Computed values

gaseous W(CO)(PH3), name: carbonyl(phosphine)tungsten; ωB97M-V//ωB97X-D3(BJ); energy of the relaxed cation relative to the cation at the neutral geometry -0.55 eV
gaseous In(NMe2)3, name: tris(dimethylamido)indium; ωB97M-V//ωB97X-D3(BJ); energy of the relaxed cation relative to the cation at the neutral geometry -0.50 eV
gaseous ZnMe(OH), name: hydroxo(methyl)zinc; ωB97M-V//ωB97X-D3(BJ); energy of the relaxed cation relative to the cation at the neutral geometry -0.48 eV
gaseous MnI(CO)2, name: dicarbonyliodomanganese; ωB97M-V//ωB97X-D3(BJ); energy of the relaxed cation relative to the cation at the neutral geometry -0.52 eV
gaseous HNEt2, name: diethylamine; ωB97M-V//ωB97X-D3(BJ); energy of the relaxed cation relative to the cation at the neutral geometry -0.69 eV
gaseous Cr(acac), name: (acetylacetonato)chromium; ωB97M-V//ωB97X-D3(BJ); energy of the relaxed cation relative to the cation at the neutral geometry -0.57 eV; energy change of the anion on relaxation from the neutral geometry -0.24 eV
gaseous AlCl3(NH3), name: amminetrichloroaluminium; ωB97M-V//ωB97X-D3(BJ); energy of the relaxed cation relative to the cation at the neutral geometry -0.67 eV; energy change of the anion on relaxation from the neutral geometry -0.12 eV
gaseous ReI5, name: rhenium pentaiodide; ωB97M-V//ωB97X-D3(BJ) (remark: a ground state's spin is unsure; spin-contaminated); energy of the optimised, rearranged cation relative to the vertically ionised molecule -0.38 eV
gaseous BH3(OH2), name: aquatrihydridoboron; ωB97M-V//ωB97X-D3(BJ); energy of the relaxed cation relative to the cation at the neutral geometry -1.59 eV
gaseous InCl2(NH2), name: amidodichloroindium; ωB97M-V//ωB97X-D3(BJ); energy of the relaxed cation relative to the cation at the neutral geometry -0.83 eV; energy change of the anion on relaxation from the neutral geometry -1.26 eV
gaseous InHF2, name: difluorohydridoindium; ωB97M-V//ωB97X-D3(BJ); energy of the optimised, rearranged cation relative to the vertically ionised molecule -3.92 eV; energy change of the anion on relaxation from the neutral geometry -1.31 eV
gaseous Co(EtCp), name: (ethylcyclopentadienyl)cobalt; ωB97M-V//ωB97X-D3(BJ); energy of the relaxed cation relative to the cation at the neutral geometry -0.04 eV; energy change of the anion on relaxation from the neutral geometry -0.05 eV
gaseous SrF, name: strontium monofluoride; ωB97M-V//ωB97X-D3(BJ); energy of the relaxed cation relative to the cation at the neutral geometry -0.08 eV; energy change of the anion on relaxation from the neutral geometry -0.01 eV
gaseous AlH2(NEtMe), name: (ethylmethylamido)dihydridoaluminium; ωB97M-V//ωB97X-D3(BJ); energy of the relaxed cation relative to the cation at the neutral geometry -0.40 eV
gaseous WO2Cl, name: chlorodioxotungsten; ωB97M-V//ωB97X-D3(BJ); energy of the relaxed cation relative to the cation at the neutral geometry -0.52 eV; energy change of the anion on relaxation from the neutral geometry -0.17 eV
gaseous AlHEt2, name: diethylhydridoaluminium; ωB97M-V//ωB97X-D3(BJ); energy of the relaxed cation relative to the cation at the neutral geometry -0.71 eV
gaseous ZrCl2(NMe2), name: dichloro(dimethylamido)zirconium; ωB97M-V//ωB97X-D3(BJ); energy of the relaxed cation relative to the cation at the neutral geometry -0.14 eV; energy change of the anion on relaxation from the neutral geometry -0.08 eV
gaseous BuPO3H2, name: butylphosphonic acid; ωB97M-V//ωB97X-D3(BJ); energy of the optimised, rearranged cation relative to the vertically ionised molecule -2.06 eV
gaseous TaFCl3, name: trichlorofluorotantalum; ωB97M-V//ωB97X-D3(BJ); energy of the relaxed cation relative to the cation at the neutral geometry -0.69 eV
gaseous RuBr4, name: ruthenium tetrabromide; ωB97M-V//ωB97X-D3(BJ); energy of the relaxed cation relative to the cation at the neutral geometry -0.04 eV
gaseous GeFCl, name: chlorofluorogermylene; ωB97M-V//ωB97X-D3(BJ); energy of the relaxed cation relative to the cation at the neutral geometry -0.28 eV; energy change of the anion on relaxation from the neutral geometry -0.23 eV
gaseous BeF, name: beryllium monofluoride; ωB97M-V//ωB97X-D3(BJ); energy of the relaxed cation relative to the cation at the neutral geometry -0.06 eV; energy change of the anion on relaxation from the neutral geometry -0.02 eV
gaseous CH2=C=CH2, name: allene; ωB97M-V//ωB97X-D3(BJ); energy of the relaxed cation relative to the cation at the neutral geometry -0.57 eV
gaseous YCl3(NCMe), name: (acetonitrile)trichloroyttrium; ωB97M-V//ωB97X-D3(BJ); energy of the relaxed cation relative to the cation at the neutral geometry -1.01 eV; energy change of the anion on relaxation from the neutral geometry -1.04 eV